Simulation summary

When Mg3PH3 [Pm-3m] is calculated with GW (G0W0 from PBE), the calculated energy gap is 3.46 eV.